Simulation summary

compound  symmetry  system  method  remark  result
zinc-blende indium(III) phosphide  #216  H in an interstitial position, charge 0, spin 1/2, about C3v symmetry, nucleus: H with 1 P at 1.46 Å, part of the defect, 4.48 Å from the atom with the most spin  r2SCAN on HSE06 geometries  this charge is never the stable one  ¹H isotropic hyperfine coupling constant 251 MHz; T(¹H) (A∥ = A<sub>iso</sub> + 2T) 0.77 MHz; net spin within the atom's Voronoi cell 0.118 electrons
zirconium orthosilicate  #141  defect pair of an O vacancy and H in an interstitial position, charge 0, spin 1/2, about Cs symmetry, nucleus: H with 1 Si at 1.47 Å and 1 Zr at 2.36 Å, part of the defect, 2.81 Å from the atom with the most spin  DD-PBE0 on HSE06 geometries  this charge is never the stable one  ¹H isotropic hyperfine coupling constant -4.63 MHz; T(¹H) (A∥ = A<sub>iso</sub> + 2T) 10.4 MHz; net spin within the atom's Voronoi cell 0.140 electrons
monoclinic hafnium dioxide  -  defect pair of Ta replacing Hf and H in an interstitial position, charge +1, spin 1/2, about C1 symmetry, nucleus: H with 1 O at 0.98 Å and 1 Ta at 2.35 Å, part of the defect, 2.35 Å from the atom with the most spin  PBEsol on HSE06 geometries  this charge is never the stable one  ¹H isotropic hyperfine coupling constant 20.1 MHz; T(¹H) (A∥ = A<sub>iso</sub> + 2T) 4.17 MHz; net spin within the atom's Voronoi cell 0.023 electrons
wurtzite AlN  P63mc  Ti on Al's site next to interstitial H, charge -1, spin 1/2, about Cs symmetry, nucleus: H with 1 Ti at 1.73 Å and 2 Al at 1.79 Å, part of the defect, 1.73 Å from the atom with the most spin  HSE06 hybrid DFT  -  ¹H isotropic hyperfine coupling constant -22.6 MHz; T(¹H) (A∥ = A<sub>iso</sub> + 2T) 12.5 MHz; net spin within the atom's Voronoi cell 0.039 electrons; l = 0 projected spin population in the atom's PAW sphere -0.006 electrons; p-orbital spin population in the atom's PAW sphere 0.001 electrons
hexagonal boron nitride  -  defect pair of Mg replacing B and H in an interstitial position, at the measured lattice, charge +1, spin 1/2, about C1 symmetry, nucleus: H with 1 N at 1.02 Å and 1 Mg at 2.12 Å, part of the defect, 2.28 Å from the atom with the most spin  PBEsol on HSE06 geometries  -  ¹H isotropic hyperfine coupling constant 0.64 MHz; T(¹H) (A∥ = A<sub>iso</sub> + 2T) 3.32 MHz; net spin within the atom's Voronoi cell 0.012 electrons